Within r2SCAN with HSE06 band edges, a C_N center in chalcopyrite BeGeN2 (reservoirs: phases into which the host would decompose) is found to have a formation energy ΔE_f with the Fermi level at the center of the bandgap of 2.68 eV.
Within r2SCAN+rVV10, the (101) Ba2TeF2 surface in #139 (a half layer of Te termination above F, from the bulk band edges) is found to have an electron affinity of 2.59 eV.